Computed values

r2SCAN+rVV10 run on methylated a-SiO2 (SiOCH model) with 2.8 Si-CH3 and 1.4 OH per nm², reaction O-H* + Ru(EtCp)2 → O-Ru(EtCp)* + EtCpH (Ru(EtCp)2 = bis(ethylcyclopentadienyl)ruthenium) at a full inhibitor layer of methanesulfonic acid (bound by MeSO3H + OH* → CH3SO3* + H2O; 0.7 per nm²), 1.45 nm² of surface per supercell (remark: not checked against measurements; one patch of a glass that a learned potential made; the slab may have a lower form) finished: transition-state energy relative to the separated reactants = 1.78 eV, transition-state energy relative to the adsorbed state = 2.44 eV, inhibitor-induced shift in transition-state energy (inhibited minus uninhibited surface, each at its best site) = 0.60 eV, reaction energy from the separated reactants to the adsorbed products = 0.97 eV, reaction energy from the separated reactants to the separated products = 2.38 eV